Calculated properties

O vacancy with added NH near the interface of SiO2 on the polar faces of 4H-SiC (model 3), 0.8 Å into the amorphous SiO2 from interface 1, the Si face, (0001), of 4H-SiC against SiO2 | DFT-HSE06 (remark: one site in one model; the passivant doesn't stay bonded at the defect; its rebonding leaves an atom further out short of a bond; not checked against measurements) | NH-radical binding energy (bound if >0), q = +1 before and after binding 5.50 eV
O vacancy complexed with NH near the o-HfO2(100)/a-SiO2 heterointerface, 0.7 Å into the orthorhombic HfO2 from interface 1 | DFT-HSE06 (remark: one site in one model; a lower state of another sort isn't counted; the passivant doesn't stay bonded at the defect; includes a wider rearrangement of the stack; its depth differs with its charge; not checked against measurements) | binding energy (positive if bound) relative to a free NH radical (Fermi level at the VBM of orthorhombic HfO2) 9.62 eV
O vacancy with added NH near the interface of amorphous Al2O3 on ZnO(11-20), 0.5 Å into the amorphous Al2O3 from interface 1 | DFT-HSE06 (remark: one site in one model; not checked against measurements) | NH-radical binding energy (bound if >0), q = 0 before and after binding 5.94 eV
an O vacancy with added NH near the interface of GeO2 on Ge(001), 0.4 Å into the amorphous GeO2 from interface 1 | DFT-r2SCAN (remark: one site in one model; not checked against measurements) | NH-radical binding energy (bound if >0), q = 0 before and after binding 4.78 eV | binding energy (positive if bound) relative to a free NH radical, Fermi level at the VBM of Ge 4.78 eV | energy released on binding a free NH radical, Fermi level at the middle of the Ge band gap 4.78 eV | NH binding energy vs. the free radical, positive when bound, E_F at the Ge CBM 4.78 eV
O vacancy decorated with NH near the interface of amorphous HfO2 on amorphous In2O3, 2.0 Å into the amorphous HfO2 from interface 1 | DFT-HSE06 (remark: one site in one model; a lower state of another sort isn't counted; a lower structure may be missing; the passivant doesn't stay bonded at the defect; the defect moves or rebonds away from this site; a nearby site is lower; not checked against measurements) | binding energy of NH relative to the isolated radical (Fermi energy at the a-In2O3 valence-band maximum, positive if favourable) 8.53 eV | NH binding energy referenced to the isolated radical (Fermi level at the center of the amorphous In2O3 bandgap, positive if favorable) 4.46 eV